First-principles data

We ran DFT (PBEsol) on the (010) GaCuAu4 surface in Cmmm (film thickness 5.4 Å) and found that its density of states within about 0.2 eV of the Fermi level is 0.353 states/eV per atom.
We ran r2SCAN meta-GGA on Va_{Co}^× (site 1 of 3) in Co7V in P-6m2 (cell size N_atoms = 24) (remark: doubtful) and found that its mean outward shift of the defect site's first shell of neighbours is -0.029 Å and its largest shift of a host atom is 0.054 Å.
We ran HSE06 hybrid DFT on Hg4N2ICl in P63/mmc and found that its energy of mixing from Hg2NCl and Hg2NI in the P63/mmc structure is -2.035 meV/atom.
When the (110) NiRh2Ge surface in Fm-3m (film thickness 6.2 Å) is calculated with MACE-MPA-0 (machine-learned potential), the surface energy is 1.54 J/m2.